The band of the bend of OH bonded to Hf and Si (one mode per cell) at the reacting site before the step O-H* + O-Hf(OH)3* → (O)2Hf(OH)2* + H2O (earlier: HfCl4 binds at O-H and loses Cl as HCl, then H2O replaces the grafted group's Cl with OH, releasing HCl (three times)) on OH-terminated amorphous SiO2 (4.1 OH nm⁻²) (supercell cross-section 1.5 nm²) was studied in PBEsol (remark: not checked against measurements; one small patch, and a learned potential made the glass), where its infrared intensity per cell for polarization perpendicular to the surface equals 62 km/mol.